First-principles data

| formula | symmetry | system | theory | remark | result |
|---|---|---|---|---|---|
| Ti2MoCo3Si3 | Amm2 | - | GGA-PBEsol | - | average volume per atom 12.5 Å³/atom |
| intermetallic ZrAuAl2 | #63 | - | r²SCAN+SOC | - | density of states N(E) averaged over approximately EF ± 0.2 eV 0.556 states/eV per atom |
| Sr2ZrSnO6 (strontium zirconium tin oxide) | #14 | (010) facet, 8.7 Å film | rigid-ion Morse (force field) | - | E_surf 1.78 J/m^2 |
| intermetallic V7Co6 | #166 | - | GGA-PBEsol | without LO-TO splitting | highest phonon wavenumber at q = 0 (without LO–TO splitting) 404 cm⁻¹ |
| Ba3Ti2MnO9 (barium titanium manganese oxide) | #164 | neutral Li_i defect, 45-atom cell, from the pure elements | HSE | doubtful: it includes the strain energy of another functional's geometry | E_f -0.86 eV |
| Ir2PtGe4 (iridium platinum germanide) | #12 | (001) facet, 11.3 Å film | r²SCAN | - | average nearest-neighbor distance ⟨dNN⟩ 2.428 angstrom; slab thickness between the outermost nuclei 8.895 angstrom; shortest nearest-neighbor distance 2.371 angstrom |
| Na3GaF6 | R-3 | Ge substituting for Ga, 1 in 4 | r²SCAN | - | unit-cell edge length a 5.634 angstrom; lattice constant c 13.68 angstrom; mean dopant-site bond length (CN = 6) 1.976 angstrom; volumetric strain based on volume per atom 0.474 % |
| (010) intermetallic Mg2La3In4 surface | #12 | 5.0 Å film | r²SCAN | - | E_surf 0.93 J/m^2 |